r2SCAN ΔSCF run on zinc blende gallium arsenide, Be–O complex (Be_{Ga}–O_{As}), charge 0, atom: As with 1 Be at 2.21 Å and 3 Ga at 2.45 to 2.46 Å, 2.2 Å from the defect (remark: such values missed their lab check; one k-point can split like atoms by about 0.3 eV) finished: ΔE_B(As 3d) relative to the perfect crystal = -0.17 eV, initial-state As 3d binding-energy shift with respect to the pristine crystal = -0.24 eV, screening contribution to the As 3d binding-energy shift with respect to the pristine crystal = 0.07 eV
r2SCAN ΔSCF on HSE06 geometries run on Al2O3 on arsenic-terminated (001) In0.5Ga0.5As, As atom (bonded to 1 As at 2.49 Å, 1 Ga at 2.53 Å and 2 In at 2.67 Å; 2.4 Å from the defect's centre; 6.9 Å into the In0.5Ga0.5As from the interface) at a Ga vacancy (charge +1; 8.4 Å into the In0.5Ga0.5As from the interface) in a stack (remark: atoms' shifts narrowly missed their lab check; one small model of the interface; the alloy is an ordered stand-in; atoms move off their sites) finished: As 3d core-level shift relative to the same atom in the defect-free structure = 0.54 eV